Computed values

Task: estimate the DFT (PBEsol) result for CuAg₃O₂ in C2/m (remark: doubtful: the cell and its end members may not have kept one structure).
Answer: energy of mixing from Cu2O and Ag2O in the Cmcm structure -44.33 meV/atom

Task: estimate the hybrid DFT (HSE06) result for CuAgO in Cmcm (remark: doubtful: the cell and its end members may not have kept one structure).
Answer: energy of mixing from Cu2O and Ag2O in the Cmcm structure -63.37 meV/atom